Simulation summary

* monoclinic HfTiSe4 (hafnium titanium selenide) (space group C2/m), -1.5% biaxial strain in the (001) plane: PBE+D3(BJ) longest distance from Hf to its first shell of neighbours 2.641 Å, strain normal to the (001) plane 1.042 %
* Cs2PbBrI5 (space group I4mm): PW91 (remark: doubtful: it includes the strain energy of another functional's geometry) formation energy -1.0 eV per atom
* PtTe2 (space group P-3m1), -2% biaxial strain in the (10-10) plane: LDA (remark: doubtful) mean Fermi velocity 5.503 10⁵ m/s
* TiV3O6 (space group R3), +1% biaxial strain in the (0001) plane, other dimensions held: MACE-MPA-0 (machine-learned potential) energy relative to the unstrained cell 2.867 meV/atom, mean in-plane stress, positive in tension 4.169 GPa
* MoSSe, ultrathin sheet, +1% biaxial strain in its plane: r2SCAN energy relative to the unstrained cell 2.653 meV/atom, mean in-plane stress, positive in tension 1.523 N/m
* wurtzite gallium mononitride: PET-MAD-S 1.6+D3(BJ) (machine-learned potential) bulk modulus 193 GPa; vs experiment: bulk modulus = 187 GPa (wurtzite, high-pressure X-ray diffraction)
* orthorhombic ZrMo2HfSi4 (zirconium molybdenum hafnium silicide) (space group Pmm2), at 4 GPa: PBE volume 16 Å³ per atom
* hexagonal WMoS4 (tungsten molybdenum sulfide) (space group P-6m2): PBE+D3(BJ) volume 17 Å³ per atom
* B1 silver monochloride, +1.5% uniaxial strain along [001]: r2SCAN+D4 static dielectric constant 11; vs experiment: unstrained AgCl (cerargyrite, Fm-3m): static permittivity = 12.3
* stannite copper zinc tin selenide, +2.4% biaxial strain in the (001) plane, other dimensions held: PBE energy relative to the unstrained cell 9.574 meV/atom, mean in-plane stress, positive in tension 2.602 GPa
* tetragonal Hg2PbP2 (mercury lead phosphide) (space group P-4m2): vdW-DF-cx calculated band gap 0.0 eV
* tetragonal HfSnO4 (hafnium tin oxide) (space group I41/amd): PBE lowest optical phonon at the zone centre (negative if imaginary) 75.20 cm⁻¹, mean electronic relative permittivity 4.886, long-wavelength refractive index (mean over directions) 2.210, birefringence (extraordinary less ordinary index) 0.232
* anatase TiO2 (space group I41/amd), +2.4% biaxial strain in the (001) plane, other dimensions held: PBE0 calculated smallest direct gap 4.473 eV; vs experiment: unstrained TiO2 (anatase, I41/amd): smallest direct gap = 3.5 eV
* tetragonal intermetallic MgAl2 (space group I4/mmm), at 4 GPa: revPBE volume 17 Å³ per atom
* cubic ZnCdGa4O8 (zinc cadmium gallium oxide) (space group F-43m), -4.5% biaxial strain in the (001) plane: GFN1-xTB (tight binding) energy relative to the unstrained cell 15.40 meV/atom, mean in-plane stress, positive in tension -4.976 GPa
* tetragonal CsZn4As3 (cesium zinc arsenide) (space group P4/mmm): PBEsol formation energy -0.3 eV per atom